Computed values

crystal; system; method; remark; log10 of the uptake rate on W(110) over that on HfO2 (150 °C)
bare W(110) surface relative to amorphous HfO2 with 6.7 OH nm⁻²; "initial uptake of tetrakis(dimethylamido)hafnium after the inhibitor (diethylamino)trimethylsilane (100 Pa; a layer with a one-molecule gap in each cell wherever it stays), under 10 Pa of precursor"; transition-state theory on optB88-vdW//r²SCAN+rVV10 (no better than guessing on published processes); "r2SCAN+rVV10 missed its lab check on sticking probabilities; first steps on ideal surfaces, not a film's selectivity; one patch of a glass that a learned potential made; this approach missed its lab check on selectivity; uptake on W(110) may be too high"; 0.0